Computed values

AgIn5Te4S4 (P-42m) / r2SCAN with spin-orbit coupling / E_inv (r2SCAN, negative for inverted bands): 0.61 eV
ZrMo2Al4 (I4/mmm) / r2SCAN with spin-orbit coupling / E_inv (r2SCAN, negative for inverted bands): -0.03 eV
Ga4SnSb2Se (I-42m) / r2SCAN with spin-orbit coupling / E_inv (r2SCAN, negative for inverted bands): 0.23 eV
Bi2Sb2Se3 (R-3m) / r2SCAN with spin-orbit coupling / E_inv (r2SCAN, negative for inverted bands): -1.22 eV
monoclinic GaTe (C2/m) / r2SCAN with spin-orbit coupling / E_inv (r2SCAN, negative for inverted bands): 1.35 eV
HgInPSe (R3m) / r2SCAN with spin-orbit coupling / E_inv (r2SCAN, negative for inverted bands): 0.19 eV
Sc2OsPt (Fm-3m) / r2SCAN with spin-orbit coupling / E_inv (r2SCAN, negative for inverted bands): -0.60 eV
TiP-type ZrAs (P63/mmc) / r2SCAN with spin-orbit coupling / E_inv (r2SCAN, negative for inverted bands): -2.09 eV
Al8SbAs7 (F-43m) / r2SCAN with spin-orbit coupling / E_inv (r2SCAN, negative for inverted bands): 1.24 eV
Bi8Te3 (R-3m) / r2SCAN with spin-orbit coupling / E_inv (r2SCAN, negative for inverted bands): -0.80 eV
chalcopyrite CdSnAs2 (I-42d) / r2SCAN with spin-orbit coupling / E_inv (r2SCAN, negative for inverted bands): -0.09 eV